Q: What does r2SCAN+rVV10 give for KGa3Br8 in C2/m?
A: The hole effective mass along [010] is 2.7 m_e, the hole mass m_h at 13 degrees from [101] is 3.1 m_e and the hole mass m_h at 14 degrees from [10−1] is 13 m_e.

Q: What does r2SCAN+U give for CsSn2MoF8 in P-1?
A: The net spin moment is 0.25 Bohr magnetons per atom.

Task: estimate the r²SCAN result for Co6Ge2B in Amm2.
Answer: net spin moment 0.00 Bohr magnetons per atom

Q: What does HSE give for CaBiO3 in R3?
A: The theoretical smallest valence-to-conduction band separation at the same k-point is 2.28 eV, the theoretical band gap with SOC is 1.67 eV and the theoretical direct gap E_g,dir with spin-orbit coupling included is 2.23 eV.